Calculated properties

- gaseous Mo(iPrCp)2H2, name: dihydridobis(isopropylcyclopentadienyl)molybdenum: binary-encounter-Bethe (BEB) theory on Hartree-Fock orbitals with an ωB97M-V threshold (remark: not checked against measurements; Hartree-Fock's electronic state may differ from DFT's) σ<sub>ion</sub> (total, electron impact, 50 eV) 41.7 Å², σ<sub>ion</sub> (total, electron impact, 70 eV) 43.9 Å², σ<sub>ion</sub> (total, electron impact, 100 eV) 42.6 Å², σ<sub>ion</sub> (total, electron impact, 200 eV) 33.6 Å², σ<sub>ion</sub> (total, electron impact, 500 eV) 19.6 Å², σ<sub>ion</sub> (total, electron impact, 1000 eV) 11.9 Å²